Within optB88-vdW, a 2D sheet of NbSe2 (+0.5% in-plane uniaxial strain perpendicular to the shortest lattice vector) is found to have a work function φ of 5.70 eV. A 2D sheet of Ge3S2Se4 was studied in DFT-PBE (remark: doubtful), where its work function φ equals 5.82 eV. A sheet of HfZrSe2Te2 was studied in DFT-PBEsol, where its work function φ equals 5.05 eV. Within DFT-PBEsol, a 2D sheet of PdNb2Te6 is found to have a work function φ of 4.62 eV. A sheet of TaS2 (+1.5% biaxial strain in its plane) was studied in DFT-r2SCAN, where its work function φ equals 5.16 eV. Within DFT-PBE, a 2D sheet of CeTe3 is found to have a work function φ of 4.57 eV. A 2D sheet of Nb2GeO2 was studied in WC, where its work function φ equals 5.23 eV. A 2D sheet of TiSSe (-2.4% in-plane biaxial strain) was studied in DFT-PBE (remark: doubtful), where its work function φ equals 5.46 eV. Within DFT (LDA), a 2D sheet of GeSb2SeTe3 (+3% in-plane biaxial strain) (remark: doubtful) is found to have a work function φ of 5.43 eV. Within DFT-PBE, a 2D sheet of VSTe (remark: doubtful) is found to have a work function φ of 4.46 eV. Within WC, a 2D sheet of ordered Hf0.5Ti0.5SeTe (lattice parameters set to HfZrSe2Te2 values) (remark: doubtful) is found to have a work function φ of 5.02 eV. Within DFT-PBEsol, a 2D sheet of VSnSe4 (+1% in-plane uniaxial strain perpendicular to the shortest lattice vector) is found to have a work function φ of 5.42 eV. A 2D sheet of ordered Zr0.5Ti0.5SSe was studied in DFT (LDA), where its work function φ equals 5.68 eV. Within PBEsol+SOC, a sheet of SnReS4 is found to have a work function φ of 5.52 eV. A 2D sheet of VTe2 (lattice parameters set to CrTe2 values) was studied in RPBE, where its work function φ equals 4.55 eV. A 2D sheet of MnCrO4 (lattice parameters set to FeCrO4 values) was studied in DFT-PBEsol, where its work function φ equals 7.03 eV. A 2D sheet of MoReS2Se2 was studied in WC, where its work function φ equals 4.24 eV. Within DFT-PBEsol, a 2D sheet of V2MoReS8 is found to have a work function φ of 5.86 eV. A 2D sheet of PdTa2S5Se (+3% uniaxial strain along the shortest lattice vector) was studied in RPBE (remark: doubtful), where its work function φ equals 5.39 eV. A sheet of NbW3O8 was studied in RPBE, where its work function φ equals 6.77 eV. Within WC, a sheet of HfSnTe4 is found to have a work function φ of 5.19 eV. Within DFT-PBE, a sheet of RuNbTe4 is found to have a work function φ of 4.22 eV. A 2D sheet of TaWSe4 (+0.75% in-plane biaxial strain) was studied in DFT-PBEsol, where its work function φ equals 5.38 eV. Within DFT-PBEsol, a 2D sheet of TiSeTe (lattice parameters set to MoSeTe values) (remark: doubtful) is found to have a work function φ of 4.76 eV. A sheet of InSbSe3 was studied in AM05 (remark: doubtful), where its work function φ equals 5.43 eV. A 2D sheet of MoTiS2Te2 was studied in DFT-PBE (remark: doubtful), where its work function φ equals 4.75 eV. Within rVV10, a sheet of C (remark: doubtful) is found to have a work function φ of 4.29 eV. Within DFT-PBEsol, a 2D sheet of YVS6 (+1.2% in-plane biaxial strain) (remark: doubtful) is found to have a work function φ of 5.82 eV. Within DFT-PBE, a 2D sheet of TiBr3 is found to have a work function φ of 4.84 eV. A 2D sheet of PbGa2Te4 was studied in DFT-r2SCAN, where its work function φ equals 5.10 eV. Within DFT (LDA), a 2D sheet of ordered SnS0.5SeTe0.5 (remark: doubtful) is found to have a work function φ of 5.42 eV. A sheet of Nb2Pt2S4Te3Se was studied in DFT-PBE (remark: doubtful), where its work function φ equals 4.52 eV.